crystal	symmetry	system	method	remark	result	measured
arsenic (As)	-	isolated sheet, +1% in-plane uniaxial strain perpendicular to the shortest lattice vector	GGA-PBEsol	doubtful: the gap is so narrow that the bands may be inverted	harmonic average of the effective mass of holes over crystal directions 0.045 m0	-
ordered Mo0.25W0.75Se2	-	isolated sheet, under an in-plane biaxial strain of +2%	GGA-PBEsol	-	strain-induced change in total energy 10.78 meV per atom; average in-plane stress (tensile positive) 2.759 N/m	-
VNbN2	Pmm2	-	WC	doubtful: it includes the strain energy of another functional's geometry	E_f -1.3 eV atom⁻¹	-
Rh	Fm-3m	-	BLYP	-	theoretical band gap 0.0 eV	band gap = 0 eV (a metal, no gap)
ordered BaI0.25Cl1.75	Pm	-	PBE+D3(BJ)	-	mean atomic volume 30 Å3/atom	-
ordered AlSe0.5S0.5	-	isolated sheet	HSE	-	theoretical minimum direct band gap 2.805 eV	-
ordered Hf0.5Ti0.5O2	Pc	-	GGA-PBE	-	harmonic average of the effective mass of holes over crystal directions 1.655 m0	-
Ag5CuSn2	Pmm2	+1% uniaxial strain along [010]	r²SCAN	-	electronic density of states near the Fermi level (within about 0.2 eV) 0.258 states/eV per atom; strain-induced change in total energy 0.368 meV per atom; σ (uniaxial, tension positive) 0.695 GPa	-
Zr8C3N5	C2/m	C2/m ordering, 54% unlike pairs	RPBE	-	electronic density of states near the Fermi level (within about 0.4 eV) 0.270 states/eV per atom	-
CaSbSe3	R-3	-	PET-OMAD-S+D3(BJ) (machine-learned potential)	-	C44 20.63 GPa; Poisson's ratio ν_H in the Hill approximation 0.222	-
Li2Cl3	R-3c	same cell size and shape as Ag2Cl3	PBE+D3(BJ)	-	electronic density of states near the Fermi level (within about 0.2 eV) 1.408 states/eV per atom	-
alpha-gallium oxide	R-3c	-	HSE	-	theoretical minimum direct band gap 4.344 eV	smallest direct gap = 5.3 eV (α (corundum))